Simulation summary

We ran DFT-PBEsol on potassium tetrafluoropalladate(II) (#139) (constrained to the K₂PtF₄ lattice) and found that its D(E) averaged from about 0.2 eV below to about 0.2 eV above E_F is 0.218 states/eV per atom.

When AgLiSb₂F₁₂ (#166) is calculated with PET-MAD-S 1.6+D3(BJ) (machine-learned potential) (remark: without LO-TO splitting), the highest Γ-point phonon frequency is 703 1/cm.